## KPtAs (P21/c)
r2SCAN results
density: 6.58 g/cm3
decomposition energy ΔE_d (compound minus competing phases): 8 meV per atom
cohesive energy: 3.78 eV atom⁻¹
density of states at the Fermi energy: 0.22 per eV per atom

## PdCrCl₆ (C2/m)
r2SCAN+U+rVV10 results
density: 3.40 g/cm3
decomposition energy ΔE_d (compound minus competing phases): 15 meV per atom

## Cr₅CoB₄ (P4/m), no spin
PBE results
density: 6.81 g/cm3
cohesive energy: 5.48 eV atom⁻¹
density of states at the Fermi energy: 0.93 per eV per atom

## NaLiSe (Pnma)
r2SCAN results
density: 3.10 g/cm3
decomposition energy ΔE_d (compound minus competing phases): -12 meV per atom
cohesive energy: 3.09 eV atom⁻¹